crystal; symmetry; theory; formation energy [eV atom⁻¹]
ZrCoSi2; R-3m, #166; HSE06; -0.64